MgThN2 in Pnma was studied in DFT-r2SCAN, where its hole effective mass along the a axis equals 0.55 m_0, its mh* (∥ b) equals 2.6 m_0 and its hole effective mass along c equals 3.4 m_0.
Within r²SCAN+U, Na₂CeNpBr₈ in P1̄ is found to have an effective mass of holes in a direction inclined at 4° to [110] of 11 m_0.
CsWF₆ in C2/c was studied in r²SCAN+U, where its effective mass of holes in a direction inclined at 10° to [101̄] equals 42 m_0.
Sr₅Co₂N₄ in P4/ncc was studied in DFT-r2SCAN, where its valence-band hole effective mass within the ab plane equals 48 m_0.
Ba2SiSe3S in P21/m was studied in r²SCAN+rVV10, where its mh* (∥ b) equals 0.23 m_0, its hole effective mass along c equals 3.9 m_0 and its hole effective mass perpendicular to the bc plane equals 29 m_0.
Within r²SCAN+U+rVV10, TlSn₂VBr₈ in P1̄ is found to have a m* of holes at 12° from the normal to (001) of 1.1 m_0, an effective mass of holes in a direction inclined at 10° to [110] of 3.2 m_0 and an effective mass of holes in a direction inclined at 9° to [11̄0] of 8.9 m_0.
Eu₂ThH₈ in Immm was studied in DFT-r2SCAN, where its mh* (∥ b) equals 11 m_0, its hole effective mass along the a axis equals 12 m_0 and its hole effective mass along c equals 35 m_0.
Rb₄KReO₆ in C2/m was studied in DFT-r2SCAN, where its effective mass of holes in a direction inclined at 5° to [101̄] equals 6.3 m_0, its effective mass of holes in a direction inclined at 7° to [101] equals 11 m_0 and its mh* (∥ b) equals 14 m_0.
Within r²SCAN+rVV10, PdSBr₂ in P1̄ is found to have an effective mass of holes in a direction inclined at 9° to [011] of 0.61 m_0, an effective mass of holes in a direction inclined at 13° to [11̄1] of 3.7 m_0 and a valence-band hole effective mass at an angle of 11° to the reciprocal axis a* of 6.2 m_0.
BaNd2ZnS5 in I4/mcm was studied in DFT-r2SCAN, where its valence-band hole effective mass within the ab plane equals 0.88 m_0 and its hole effective mass along c equals 0.76 m_0.
Rb₃La₃NpO₈ in R3̄m was studied in DFT-r2SCAN, where its valence-band hole effective mass within the ab plane equals 22 m_0 and its hole effective mass along c equals 22 m_0.
Within r²SCAN+rVV10, Cs2ZnTeS in P21/m is found to have a mh* (∥ b) of 0.34 m_0 and a hole effective mass along c of 3.6 m_0.
Within DFT-r2SCAN, Ag₃CuF₆ in P2₁/c is found to have a m* of holes at 5° from the normal to (001) of 11 m_0, a mh* (∥ b) of 13 m_0 and an effective mass of holes at 5° to the a-axis of 19 m_0.
C₁₂H₃₂Br₂CuO₁₀ in P1̄ was studied in r²SCAN+rVV10, where its mh* (∥ b) equals 2.4 m_0.
GdVO4 in I41/amd was studied in DFT-r2SCAN, where its valence-band hole effective mass within the ab plane equals 3.9 m_0 and its hole effective mass along c equals 7.9 m_0.
Within r²SCAN+rVV10, Tl₂Dy₂ZrSe₆ in C2/m is found to have an out-of-plane hole effective mass (⊥ ab) of 0.22 m_0, a mh* (∥ b) of 0.66 m_0 and a hole effective mass along the a axis of 0.94 m_0.